DFT results

Al(CH$_{3}$)$_{3}$* + TaF$_{5}$* → Al(CH$_{3}$)$_{3}$F* + TaF$_{4}$* on Al$_{3}$Ta(110) (Al termination) by rev-vdW-DF2 (remark: this method puts whole depositions too far uphill) => reaction energy (each species adsorbed separately) -0.08 eV
surface reaction COH_ads → OH_ads + C$_{ads}$ over Mo(110) by RPBE//rev-vdW-DF2 (remark: not checked against measurements) => reaction energy (each species adsorbed separately) -1.07 eV
a-Al$_{2}$O$_{3}$ slab with 7.2 surface OH per nm², reaction O-H* + SiMe2(C2H4CF3)(NMe2) → O-SiMe2(C2H4CF3)* + HNMe2 (SiMe2(C2H4CF3)(NMe2) = (dimethylamino)dimethyl(3,3,3-trifluoropropyl)silane), 1.11 nm² cell by ωB97M-V//r2SCAN+rVV10 (remark: not checked against measurements; one patch of a glass that a learned potential made; the slab has a lower form) => reaction energy (from the separated reactants to the separated products) -1.32 eV
OH-terminated a-WO$_{3}$ (4.1 OH/nm²) as a model for tungsten native oxide, reaction Ru(PhEt)(Et-chd) → Ru(PhEt)* + Et-chd (Ru(PhEt)(Et-chd) = (1-ethyl-1,4-cyclohexadiene)(ethylbenzene)ruthenium), 1.46 nm² cell by HSE06-D3(BJ)//r2SCAN+rVV10 (remark: not checked against measurements; its electronic state is in doubt; may be too low, as electrons probably enter the slab's coarsely sampled conduction band; one patch of a glass that a learned potential made) => reaction energy (from the separated reactants to the separated products) -0.43 eV
the reaction AlH2(CH2CHCH2)* → AlH2* + CH2CHCH2* on Al/Co-terminated CoAl(110) by r2SCAN+rVV10//rev-vdW-DF2 (remark: this method puts whole depositions too far uphill; the slab's lower magnetic state isn't used) => reaction energy (each species adsorbed separately) -0.23 eV
SiCl$_{2}$I$_{2}$* → SiClI$_{2}$* + Cl* on the Si-terminated NiSi$_{2}$(111) surface by RPBE//rev-vdW-DF2 (remark: not checked against measurements) => reaction energy (each species adsorbed separately) -0.98 eV
a-Ta$_{2}$O$_{5}$ slab with 4.7 surface OH per nm², reaction MoCl5 → MoCl4* + Cl* at a full inhibitor layer of aniline (bound by aniline + OH* → C6H6N* + H2O; 3.9 per nm²), 1.27 nm² cell by HSE06-D3(BJ)//r2SCAN+rVV10 (remark: not checked against measurements; one patch of a glass that a learned potential made; other bonds change too; the slab has a lower form) => reaction energy (from the separated reactants to the adsorbed products) 0.12 eV
wz-CoO(0001) with 5.7 bridging OH nm⁻², as a model of the native oxide on cobalt, reaction O-H* + HfCp(OMe)3 → O-Hf(C5H5)(OMe)2* + MeOH (HfCp(OMe)3 = (cyclopentadienyl)trimethoxohafnium), 1.40 nm² cell by rev-vdW-DF2//r2SCAN+rVV10 (remark: not checked against measurements; this method nearly closes the oxide's gap) => reaction energy (from the separated reactants to the adsorbed products) -1.51 eV, reaction energy (from the separated reactants to the separated products) -0.82 eV, desorption energy of the gaseous product 0.68 eV
a-Si$_{2}$N$_{2}$O, reaction Si-N + H2O → Si-OH + H-N of one molecule with one Si-N bond, at one 1.75 Å bond picked as typical, with the attacked Si bonded to 1 O and 3 N, and the leaving N to 3 Si at angles of 87° and 134° to the bond by r2SCAN+rVV10 (remark: this method missed its lab check on reaction energies; a learned potential made the glass; other bonds change too; the attacked bond doesn't fully break) => reaction energy (from the free gas and the empty glass, negative if favourable) 0.57 eV
NH$_{2}$/NH$_{3}$-terminated AlN(0001), with NH$_{2}$ on 3/4 and NH$_{3}$ on 1/4 of the topmost Al atoms, reaction N-H* + MoOF4 → N-MoF4(OH)*, 1.00 nm² cell by HSE06-D3(BJ)//r2SCAN+rVV10 (remark: not checked against measurements; other bonds change too; the polar slab has an unscreened field) => reaction energy (from the separated reactants to the adsorbed products, with the surface annealed) -1.32 eV
Cu$_{2}$O(100) surface bearing 5.6 bridging OH groups per nm², representing the native oxide of copper, reaction O-H* + butanal → O-(butanal·H)*, 1.43 nm² cell by optB88-vdW//r2SCAN+rVV10 (remark: not checked against measurements) => reaction energy (from the separated reactants to the adsorbed products, with the surface annealed) -0.92 eV
the reaction RhH(PF3)4* + H* → Rh(PF3)4* + H2* on Al/Rh-terminated RhAl(110) by rev-vdW-DF2 (remark: this method puts whole depositions too far uphill) => reaction energy (each species adsorbed separately) -0.96 eV
reaction AlBr* + H* → Al* + HBr* on Al-terminated γ-TiAl(110) by RPBE//rev-vdW-DF2 (remark: this method puts whole depositions too far uphill) => reaction energy (each species adsorbed separately) 2.42 eV
bare Ir(111), reaction MoF6 → MoF5* + F* (dissociative adsorption), 1.02 nm² cell by RPBE//r2SCAN+rVV10 (remark: not checked against measurements; other bonds change too) => reaction energy (from the separated reactants to the product) 1.11 eV
C4* (star) → CCC* + C* on Rh(111), star-C4: three bare carbon atoms around a fourth by r2SCAN+rVV10//rev-vdW-DF2 (remark: not checked against measurements; the slab's lower magnetic state isn't used) => reaction energy (each species adsorbed separately) -0.89 eV
a-HfO$_{2}$ slab with 6.7 surface OH per nm², reaction O-H* + SiPh(OMe)3 → O-SiPh(OMe)2* + MeOH (SiPh(OMe)3 = trimethoxy(phenyl)silane), 1.19 nm² cell by optB88-vdW//r2SCAN+rVV10 (remark: not checked against measurements; one patch of a glass that a learned potential made) => reaction energy (from the separated reactants to the adsorbed products) -1.40 eV, reaction energy (from the separated reactants to the separated products) -0.74 eV, desorption energy of the gaseous product 0.67 eV
H-free a-SiO_xC_y with 9 at.% C (cell composition Si$_{42}$C$_{10}$O$_{64}$), reaction Si-C + HF → Si-F + H-C of one molecule with one Si-C bond, mean over 3 typical bonds by PBE0-D3(BJ) on r2SCAN+rVV10 geometries (remark: the same calculation in r2SCAN+rVV10 missed its lab check on reaction energies; the glass is a bond-switching model) => reaction energy (from the free gas and the empty glass, negative if favourable) 0.00 eV
hydrogenated amorphous SiCN with 39 atomic percent hydrogen (simulated as Si$_{36}$N$_{22}$C$_{28}$H$_{54}$), reaction Si-CH3 + NH3 → Si-NH2 + CH4 of one molecule with one Si-CH3 bond, mean over 3 typical bonds by rev-vdW-DF2 on r2SCAN+rVV10 geometries (remark: the same calculation in r2SCAN+rVV10 missed its lab check on reaction energies; the glass is a bond-switching model) => reaction energy (from the free gas and the empty glass, with the by-product removed to the gas, negative if favourable) -0.70 eV
hydroxylated tetragonal SrTiO3(001), SrO-ended, with 3.3 OH that bridge two Sr and 3.3 lattice OH per nm², etch step *Sr + *OH + HCl(g) + H2O(g) → *Sr-Cl + H2O(g) + H2O(g) (HCl turning OH into H2O, with H2O as the proton's relay, with its Cl going to Sr), 1.21 nm² cell by RPBE//r2SCAN+rVV10 (remark: not checked against measurements; the surface is metastable, as it has a lower form) => reaction energy (from the separated reactants to the separated products) -1.05 eV
otherwise adsorbate-free Si(001)-(2×1), reaction GeH3* → GeH2* + H* (decomposition of an adsorbed fragment; the group's H moves to a surface Si atom that is three or more bonds from its site, and its Ge atom bonds to a surface Si atom that is two bonds from its site) at the two atoms of one dimer (Si-GeH3 and Si-H), 2.36 nm² cell by HSE06-D3(BJ)//r2SCAN+rVV10 (remark: not checked against measurements) => reaction energy (to the product, at the best site found) -0.97 eV
a-SiO$_{2}$ slab with 4.1 surface OH per nm², reaction O-H* + Mo(MeCp)(CO)2(NO) → O-Mo(CO)2(NO)* + MeCpH (Mo(MeCp)(CO)2(NO) = dicarbonyl(methylcyclopentadienyl)(nitrosyl)molybdenum), 1.45 nm² cell by r2SCAN+rVV10 (remark: not checked against measurements; one patch of a glass that a learned potential made; the slab has a lower form) => reaction energy (from the separated reactants to the adsorbed products) -0.44 eV, reaction energy (from the separated reactants to the separated products) 0.56 eV, desorption energy of the gaseous product 1.00 eV
elementary step Ru(CH$_{3}$)Cl(CO)$_{3}$(ads) + H(ads) → RuCl(CO)$_{3}$(ads) + CH$_{4}$(ads) on the Al-terminated (100) surface of RuAl by RPBE//rev-vdW-DF2 (remark: this method puts whole depositions too far uphill) => reaction energy (each species adsorbed separately) -0.94 eV
Ru (0001), bare, reaction RuO4 → RuO3* + O* at a full inhibitor layer of acetic acid (bound by AcOH → C2H3O2* + ½ H2; 7.6 per nm²), 1.57 nm² cell by r2SCAN+rVV10 (remark: not checked against measurements; the inhibitors move aside, over an unknown barrier) => reaction energy (from the separated reactants to the adsorbed products) -0.30 eV
otherwise H-terminated 4H-SiC(0001) with bilayer steps, reaction BH3(g) → BH2* + H* (dissociative adsorption; BH2 goes to the C atom and H to the Si atom) at an atom of a step's edge and the lower terrace's nearest (bare C and bare Si), 2.62 nm² cell by RPBE//r2SCAN+rVV10 (remark: not checked against measurements) => reaction energy (from the separated reactants to the product) -3.21 eV
Langmuir–Hinshelwood step H$_{2}$* + Cl* → HCl* + H* on Al-terminated Al$_{3}$Ti(110) by optB88-vdW//rev-vdW-DF2 (remark: not checked against measurements) => reaction energy (each species adsorbed separately) 1.15 eV
TaI$_{5}$* + SiH$_{3}$* → TaI$_{4}$* + SiH$_{3}$I* on TaSi$_{2}$(10$\bar{1}$2) (Si termination) by RPBE//rev-vdW-DF2 (remark: this method puts whole depositions too far uphill) => reaction energy (each species adsorbed separately) -0.11 eV
CH$_{3}$C(CH$_{3}$)C(CH$_{3}$)CH$_{3}$(a) → CH$_{3}$C(CH$_{2}$)C(CH$_{3}$)CH$_{3}$(a) + H(a) on the (110) face of CsCl-prototype RuSi terminated by both Ru and Si by optB88-vdW//rev-vdW-DF2 (remark: not checked against measurements) => reaction energy (each species adsorbed separately) 0.23 eV
surface decomposition of CHNH$_{2}$* to CNH$_{2}$* + H* on the Si termination of tetragonal-phase MoSi$_{2}$(112) by RPBE//rev-vdW-DF2 (remark: not checked against measurements; the surface itself rearranges) => reaction energy (each species adsorbed separately) -0.19 eV
CH$_{3}$NH(ads) → CH$_{2}$NH(ads) + H(ads) on Ni-terminated δ-Ni$_{2}$Si(100) (axes b < a < c) by r2SCAN+rVV10//rev-vdW-DF2 (remark: not checked against measurements) => reaction energy (each species adsorbed separately) 0.49 eV
Co (0001), bare, reaction MoCl5 → MoCl4* + Cl* at a full inhibitor layer of acetylacetone (enol) (bound by Hacac → C5H7O2* + ½ H2; 2.7 per nm²), 1.47 nm² cell by r2SCAN+rVV10 (remark: not checked against measurements; a product has no bond to the surface, and might desorb) => reaction energy (from the separated reactants to the adsorbed products) -1.81 eV
Cu (111), bare, reaction Ru(EtCp)2 → C14H17Ru* + H* (by C-H scission; Ru(EtCp)2 = bis(ethylcyclopentadienyl)ruthenium) at a full inhibitor layer of hexafluoroacetylacetone (enol) (bound by Hhfac → C5HO2F6* + ½ H2; 2.7 per nm²), less one molecule per cell,, 1.48 nm² cell by optB88-vdW//r2SCAN+rVV10 (remark: not checked against measurements; the inhibitors move aside, over an unknown barrier) => reaction energy (from the separated reactants to the adsorbed products) -0.65 eV
cyclo[CCHCHCHCH]* -> cyclo[CCCHCHCH]* + H* on Si-terminated NbSi$_{2}$(10$\bar{1}$2) by r2SCAN+rVV10//rev-vdW-DF2 (remark: not checked against measurements; the surface itself rearranges) => reaction energy (each species adsorbed separately) -0.51 eV